According to r²SCAN+rVV10, ZrCl<sub>4</sub> on the fully Ge–H terminated Ge(111) surface (adsorbed without dissociation, 0.80/nm²) (remark: not checked against measurements) has an adsorption energy (negative if bound) of -0.43 eV.